Simulation summary

Within HSE, a neutral O vacancy (site 2 of 5) in ZnO [P3m1] (30-atom cell) is found to have a calculated widest DOS gap near the Fermi level E_F of 2.172 eV and a calculated energy gap between occupied and unoccupied states of 2.172 eV. Experiment gives undoped ZnO (wurtzite, P63mc) a band gap of 3.44 eV (low temperature).

Pt₄Ag₂Se₇S [C2, monoclinic] (dopants close together) was studied in PET-OMAD-S (machine-learned potential), where its pair binding energy (negative = bound) equals -0.032 eV.

a vacancy-ordered double perovskite Rb₂ZrCl₆(1 1 1) slab (11.7 Å slab) was studied in GGA-PBEsol, where its γ_surf equals 0.1 J/m2.

The point defect P_Te in RuSeTe [P2₁/c, monoclinic] (1/8 substitution) was studied in GGA-PBEsol, where its substitutional energy equals 0.4 eV.

Within r²SCAN, alpha-MoB₂ (remark: doubtful: the k-mesh, or the interpolation on it, may be too coarse) is found to have an a of 3.014 Å and a lattice parameter c of 3.330 Å. As measured, it has a = 3.05 Å (AlB2 (C32) type, boron-deficient, near 70 at.% B, X-ray diffraction).

Within GGA-PBEsol, the (001) surface of Fe3Co2 [I4/mmm] (21.1 Å film) is found to have a density of states within about 0.2 eV of the Fermi energy of 0.859 states/eV per atom, an electron spin polarization in an energy window around E_F of -60.71 % and a maximum spin magnetic moment on a single atom of 2.884 Bohr magnetons.

Within SevenNet-l3i5 (machine-learned potential), the point defect Ag_Mo in TaNbMoCr [F-43m, cubic] (1/8 substitution) is found to have a substitutional energy of 1.8 eV.

Within HSE, the point defect Srᵢ⁰ in Ba₄SrAu₂O₈ [I4/mmm, tetragonal] (30-atom supercell, referenced to the pure elements) (remark: doubtful: it includes the strain energy of another functional's geometry) is found to have an energy of formation of 0.2 eV.

Within HISS, a K₂AgVS₄(0 1 0) slab [Fddd, orthorhombic] (9.6 Å slab) is found to have an electron affinity of 3.8 eV.

Within MACE-MPA-0 (machine-learned potential), Hf4Mn2Fe3Co3 [P-1] is found to have a formation energy of -0.3 eV/atom.

The point defect Zr_Mo⁰ (6-fold site) in ZrMoN₂ [P31m, trigonal] (36-atom supercell, referenced to the pure elements) was studied in r2SCAN+rVV10, where its energy of formation equals -2.6 eV.

Within MACE-MPA-0 (machine-learned potential), a W₄MoSi₁₀(1 0 0) slab [C2/m, monoclinic] (8.3 Å slab) is found to have a γ_surf of 2.3 J/m2.

Within HSE06+D3, a sheet of Ca₂CdI₆ [C2/m, monoclinic] (3-layer) is found to have an ionization potential (IP) of 7.3 eV.

Within PET-OMat-S+D3(BJ) (machine-learned potential), the point defect V_Ag⁰ in LiSr₂AgO₄ [P4/mmm, tetragonal] (32-atom supercell, referenced to the pure elements) is found to have an energy of formation of 3.5 eV.

Within vdW-DF2, a TiTa₅W₆(0 0 1) slab [Immm, orthorhombic] (13.6 Å slab) is found to have a work function Φ of 4.5 eV.

Within GGA-PBEsol, the point defect Bi_Zn in Ti₂ZnN MAX phase (1/8 substitution) is found to have a substitutional energy of -0.6 eV.

Zr₃TiSi₄O₁₆ [C2, monoclinic] was studied in MACE-MPA-0+D3(BJ) (machine-learned potential), where its bulk modulus equals 220 GPa.

A neutral In vacancy in SrAgIn2 [Cmcm] (32-atom cell) was studied in GGA-PBEsol, where its density of states within about 0.4 eV of the Fermi energy equals 0.421 states/eV per atom.

Within HSE06+D3(BJ), Mo₃VS₆Se₂ [P3m1, trigonal] is found to have a density of states within about 0.4 eV of the Fermi energy of 0.062 states/eV per atom, an electron spin polarization in an energy window around E_F of 30.36 % and a maximum spin magnetic moment on a single atom of 1.196 Bohr magnetons.

Ti₅Co₄Al [P4/mmm, tetragonal] was studied in MACE-MPA-0 (machine-learned potential), where its frequency of the lowest Γ-point optical mode (negative values denote imaginary frequencies) equals 58.68 1/cm.

Within r²SCAN, the point defect Zn_Ni in RuCoNi₂Si₈ [Fmmm, orthorhombic] (1/4 substitution) is found to have an a of 7.786 Å, a unit cell dimension b of 7.802 Å, a lattice parameter c of 10.76 Å, an average of the 8 shortest interatomic distances from the doping site of 2.476 Å and a volume change per atom of 2.513 %.

a CaIrNiP₂(1 0 0) slab [I-4m2, tetragonal] (7.9 Å slab) was studied in optB88-vdW, where its density of states within about 0.2 eV of the Fermi energy equals 0.461 states/eV per atom.

Within evGW0@PBEsol, a sheet of WMoSe₂Te₂ [Cm, monoclinic] (3-layer) is found to have a calculated energy band gap of 1.5 eV.

Co2Ag3Al3 [Cm] was studied in HSE03, where its calculated energy band gap equals 0.0 eV.

a MoIr₂(1 0 1) slab [I4₁/amd, tetragonal] (7.6 Å slab) was studied in HSE, where its calculated energy band gap equals 0.0 eV.

Hf6VSb2 [P31m] was studied in r²SCAN, where its a equals 7.675 Å and its lattice parameter c equals 3.720 Å.

Within HSE, Ag substituting for In in Zr3Pd2In [P4/mmm] (1 in 4) is found to have a density of states within about 0.4 eV of the Fermi energy of 0.773 states/eV per atom.

a Mn₂PAs(1 0 0) slab [Pmn2₁, orthorhombic] (9.7 Å slab) was studied in HSE, where its calculated energy band gap equals 0.0 eV.

V₆Cr₄MoIn [Immm, orthorhombic] was studied in HSE, where its volume per atom equals 13 Å³ per atom.

The point defect Liᵢ⁰ in KInO₂ [R-3m, rhombohedral] (28-atom supercell, referenced to the pure elements) was studied in MS0 (remark: doubtful: it includes the strain energy of another functional's geometry), where its energy of formation equals 1.4 eV.

a Zr₂Ta₃Ge₄(0 1 0) slab [P2₁/c, monoclinic] (6.9 Å slab) was studied in r2SCAN+SOC, where its work function Φ equals 3.7 eV.

The point defect Cuᵢ⁰ in CaSe₂O₅ [C2/c, monoclinic] (32-atom supercell, referenced to the pure elements) was studied in HSE, where its energy of formation equals 1.6 eV.